Formula; System; Functional; Remark; Result
Si on Ta's site in amorphous Ta50Si20N30; mean over sites; r²SCAN; "not checked against measurements; a learned potential made the glass; some hops differ from the host atom's; only 2 sites gave a value; sites were chosen for an easy hop of the host's atom"; E_bind to an adjacent Ta vacancy (> 0 for attraction) 0.20 eV
CpAl(N(CH₃)₂)(ads) → Al(N(CH₃)₂)(ads) + Cp(ads) on the Al/Sc-terminated (111) surface of Al₃Sc; -; optB88-vdW//rev-vdW-DF2; the same calculation in rev-vdW-DF2 missed its lab check; Ea from the adsorbed reactant 0.48 eV
amorphous In-Ga-Zn-O (In:Ga:Zn = 2:2:1); In atom (bonded to 5 O at 2.09 to 2.23 Å) (the lower in coupling of 2 such), undefected host, quenched structure no. 5; LAK on r2SCAN geometries; "such values missed their lab check, which had only other elements; a learned potential made the glass; the sign means little, as η is near 1"; QCC C_Q for In-115 170 MHz
α-cristobalite SiO₂(101) surface with 4.9 single silanols/nm²; "etch step (*O)SiF3 + PF5(g) → *OPF4 + SiF4(g) (PF5 breaking the last Si-O back bond; once the site has reacted with 2 HF), simulation box with 1.63 nm² in-plane area"; transition-state theory on HSE06-D3(BJ)//r2SCAN+rVV10 with a ωB97M-V cluster correction; r2SCAN+rVV10 missed its lab check on barriers; "base-10 logarithm of the reaction rate in s⁻¹ per unoccupied site, starting from the gaseous reactant at 1 Torr and 25 °C -27.6; base-10 logarithm of the reaction rate in s⁻¹ per unoccupied site, starting from the gaseous reactant at 1 Torr and 250 °C -16.7; base-10 logarithm of the reaction rate in s⁻¹ per unoccupied site, starting from the gaseous reactant at 1 Torr and 600 °C -10.7; decadic logarithm of the barrier-crossing rate constant in s⁻¹ from the adsorbed state at 25 °C -21.5; decadic logarithm of the barrier-crossing rate constant in s⁻¹ from the adsorbed state at 250 °C -8.6; decadic logarithm of the barrier-crossing rate constant in s⁻¹ from the adsorbed state at 600 °C -1.7"
unsupported r-HfO₂(111) film (R3, 5 cation layers); indexed on a 5.1 × 5.1 × 5.1 Å cell, 1×2 cell, with 1 × (O²⁻ added on the positive face and O²⁻ taken off on the negative face) per 88 Å² cell, faces named by its polarization as cut; r2SCAN+rVV10; "not checked against measurements; the film left that phase as it relaxed, and what it became depends on the search"; "CN_eff (cation layer 1 from the polarization's positive face) 5.7; CN_eff (cation layer 2 from the polarization's positive face) 6.8; CN_eff (cation layer 3 from the polarization's positive face) 6.8; CN_eff (cation layer 4 from the polarization's positive face) 6.8; CN_eff (cation layer 5 from the polarization's positive face) 5.7"
gaseous InMe2(OSiH3)⁺; doublet, cation of: dimethyl(siloxo)indium; ωB97X-D3(BJ); -; "highest spin population of a single coordinated methyl group from Hirshfeld analysis 0.74; Hirshfeld spin population on the siloxo ligand 0.06"
gaseous CoFCl2; name: dichlorofluorocobalt; PBE0-D3(BJ)//ωB97X-D3(BJ); "not checked against measurements; not a one-electron transition, so may not be a spectrum's first strong band"; vertical detachment energy of the anion 4.59 eV
intermediate complex in the ligand exchange TaI₅ + AlH(CH₃)₂ → TaHI₄ + Al(CH₃)₂I in the gas phase; singlet, with both the reactant and the product bonds; PW6B95-D3(BJ)//ωB97X-D3(BJ); not checked against measurements; H_rel (298 K, separated reactants as zero) -149.7 kJ/mol